HSE06 with spin–orbit coupling gives free holes in Al1 K2 Li1 P2 (Ibam) a peak thermoelectric power factor per relaxation time at 300 K of 9.0 ×10¹⁰ W/(m K² s), a peak thermoelectric power factor per relaxation time at 600 K of 20 ×10¹⁰ W/(m K² s) and a peak thermoelectric power factor per relaxation time at 900 K of 31 ×10¹⁰ W/(m K² s).
r2SCAN+rVV10 and r2SCAN gives Ba4 O1 Rb1 Sb3 (I4/mcm) a dominant Raman mode frequency of 167 cm⁻¹, a Raman peak area percent (strongest line) of 32, a Raman efficiency (strongest line) of 930 ×10⁻⁹ per cm per sr, a total Raman scattering efficiency of 2900 ×10⁻⁹ per cm per sr and an orientationally averaged clamped-ion permittivity of 6.93.
r2SCAN+rVV10 gives alpha-MoO3 an upper limit of the phonon spectrum of 1061 cm⁻¹, a maximum ωLO(Γ) of 1061 cm⁻¹, an average phonon frequency of 413 cm⁻¹, a Debye temperature from the mean lattice vibrational frequency of 793 K, a max. phononic bandgap width of 20 cm⁻¹ and a zero-point vibrational energy (ZPVE) of 76.9 meV atom⁻¹. As measured, MoO3 (Pnma) has a Debye temperature of 340 K (calorimetric, specific heat).
r2SCAN with spin–orbit coupling predicts that electrons in C12H12F4O8Zn (P-1) has a Seebeck coefficient at 300 K and a carrier concentration of 1e+18 cm⁻³ of -663 uV/K, a Seebeck coefficient at 300 K and a carrier concentration of 1e+19 cm⁻³ of -465 uV/K, a Seebeck coefficient at 300 K and a carrier concentration of 1e+20 cm⁻³ of -268 uV/K and a Seebeck coefficient at 300 K and a carrier concentration of 1e+21 cm⁻³ of -75 uV/K.
r2SCAN+U and HSE06 predicts that Al1 F5 Mn1 (C2/c) has a static dielectric constant ε0 of 7.
r2SCAN with spin–orbit coupling gives negative charge carriers (e⁻) in Bi2 F4 O1 (C2/c) a peak thermoelectric power factor per relaxation time at 300 K of 8.8 ×10¹⁰ W/(m K² s), a peak thermoelectric power factor per relaxation time at 600 K of 14 ×10¹⁰ W/(m K² s) and a peak thermoelectric power factor per relaxation time at 900 K of 16 ×10¹⁰ W/(m K² s).
HSE06 with spin–orbit coupling gives free holes in Te3 Zr1 (P21/m) a Seebeck coefficient at 600 K and a carrier concentration of 1e+18 cm⁻³ of -40 uV/K, a Seebeck coefficient at 600 K and a carrier concentration of 1e+19 cm⁻³ of -41 uV/K, a Seebeck coefficient at 600 K and a carrier concentration of 1e+20 cm⁻³ of -43 uV/K and a Seebeck coefficient at 600 K and a carrier concentration of 1e+21 cm⁻³ of -59 uV/K.
r²SCAN predicts that Ba1 O2 (Pnma) has an energy above the ground-state hull of 23 meV atom⁻¹, an atomisation energy per atom of 4.64 eV atom⁻¹ and a theoretical density of 5.62 g cm⁻³. In the lab, Ba1 O2 (tetragonal, I4/mmm) shows a density of 5.43 g/cm³.